Computed values

GaAlN2 (space group P3m1), (11-20) surface, 9.5 Å film; DFT (LDA) (remark: doubtful: it includes the strain energy of another functional's geometry); γ_surf: 2.20 J/m²
ScHf2C3 (space group P-3m1), (10-10) surface, 5.7-Å-thick slab; DFT-PBEsol; γ_surf: 3.94 J/m²
Pt2Mo-type VNi2 (space group Immm), (110) surface, 10.3 Å film; DFT-PBEsol (remark: doubtful: it includes the strain energy of another functional's geometry); γ_surf: 2.55 J/m²
zinc-blende GaP, (110) surface, 7.8-Å-thick slab; MACE-MPA-0 (machine-learned potential); γ_surf: 0.72 J/m² [experiment: surface energy = 1.9 J/m² (zinc-blende, (110) face)]
MnFe2Ni3 (space group Pmmm), (110) surface, 4.0-Å-thick slab; PET-OMat-S (machine-learned potential); γ_surf: 1.98 J/m²
PtPd5Si3 (space group Amm2), (010) surface, 22.2 Å film; MACE-MPA-0 (machine-learned potential); γ_surf: 1.42 J/m²
LiAsSe2 (space group Cc), (010) surface, 8.1 Å film; PET-OMAD-S (machine-learned potential); γ_surf: 0.25 J/m²
galena (PbS) (space group Fm-3m), (001) surface, 5.9 Å film; revPBE (remark: doubtful: it includes the strain energy of another functional's geometry); γ_surf: 0.02 J/m²
YSc2InN4 (space group I-4m2), (100) surface, 6.9-Å-thick slab; PET-MAD-S 1.6 (machine-learned potential); γ_surf: 1.17 J/m²
fcc Hf, (110) surface, 14.0-Å-thick slab; DFT-PBE (remark: doubtful: it includes the strain energy of another functional's geometry); γ_surf: 1.90 J/m²
SnGeSSe (space group R3m), (11-20) surface, 8.0-Å-thick slab; DFT-PBEsol; γ_surf: 0.28 J/m²
In (space group I4/mmm), (001) surface, 6.9-Å-thick slab; PET-MAD-S 1.6 (machine-learned potential); γ_surf: 0.40 J/m² [experiment: In (I4/mmm): mean surface energy = 0.63 J/m² (generally measured just below the melting point)]